According to HSE06, Cu-site Ho in chalcopyrite CuBS2 (remark: further charges may be stable; 4f levels left out) has a transition level above valence band (+2/0) of 1.73 eV and a transition level below conduction band (+2/0) of 1.04 eV.
According to r²SCAN+rVV10 with HSE06 band edges, a vacant Te site (VTe) in monoclinic Mg2Te3Zn (Cc, no. 9) (site 4a at 0.38 0.08 0.14) has a transition level above valence band (+2/0) of 1.36 eV, a transition level below conduction band (+2/0) of 1.57 eV, a transition level above valence band (0/-2) of 2.24 eV and a transition level below conduction band (0/-2) of 0.69 eV.
At the HSE06 level, a P atom occupying a Se lattice site (PSe) in monoclinic InSe (C2/m, no. 12) shows a transition level above valence band (+1/-1) of 0.38 eV and a transition level below conduction band (+1/-1) of 1.20 eV.
According to HSE06, a K atom occupying a Ba lattice site (KBa) in orthorhombic BaGe2O5 (Cmce, no. 64) (remark: further charges may be stable) has a transition level above valence band (0/-1) of 0.70 eV and a transition level below conduction band (0/-1) of 3.21 eV.
According to r²SCAN with HSE06 band edges, N on Te's site in YCuTeS (P21/c) has a transition level above valence band (0/-1) of 0.01 eV and a transition level below conduction band (0/-1) of 1.12 eV.
According to HSE06, C on O's site next to interstitial H in beta-Ga2O3 (C2/m) (remark: C_O–H_i(+5) may not be converged; the host may rearrange around C_O–H_i(+5)) has a transition level above valence band (+5/+3) of 1.54 eV and a transition level below conduction band (+5/+3) of 2.65 eV.
According to r²SCAN with HSE06 band edges, a N-on-Al antisite defect (NAl) in hexagonal Al5C3N (P63/mmc, no. 194) (site 4f at 1/3 2/3 0.05) (remark: further charges may be stable) has a transition level above valence band (0/-3) of 1.67 eV, a transition level below conduction band (0/-3) of 0.64 eV, a transition level above valence band (-3/-4) of 1.69 eV and a transition level below conduction band (-3/-4) of 0.62 eV.
At the HSE06 level, a vacant N site (VN) in triclinic Hf2N2O (P1, no. 1) (site 1a at 0.74 0.49 0.95) shows a transition level above valence band (+3/+2) of 1.54 eV, a transition level below conduction band (+3/+2) of 1.61 eV, a transition level above valence band (+2/+1) of 1.94 eV, a transition level below conduction band (+2/+1) of 1.21 eV, a transition level above valence band (+1/0) of 3.07 eV and a transition level below conduction band (+1/0) of 0.09 eV.
At the r²SCAN+rVV10 with HSE06 band edges level, the H interstitial (H(i)) in monoclinic BiSe2 (C2/m, no. 12) shows a transition level above valence band (+1/-1) of 0.57 eV and a transition level below conduction band (+1/-1) of 0.46 eV.
According to HSE06, a F-on-N antisite defect (FN) in monoclinic CFN2Y (P21/m, no. 11) (remark: further charges may be stable) has a transition level above valence band (+2/0) of 0.98 eV and a transition level below conduction band (+2/0) of 3.58 eV.
According to DD-RSH-CAM, a vacant O site (VO) in orthorhombic ordered Ba0.75Sr0.25O (Cmmm, no. 65) (site 4i at 0 0.26 0) (remark: further charges may be stable) has a transition level above valence band (+2/+1) of 3.18 eV and a transition level below conduction band (+2/+1) of 1.54 eV.
At the HSE06 level, Sm on Cd's site in AgCd2InSe4 (I-42m) (remark: 4f levels left out) shows a transition level above valence band (+1/0) of 1.18 eV and a transition level below conduction band (+1/0) of 0.01 eV.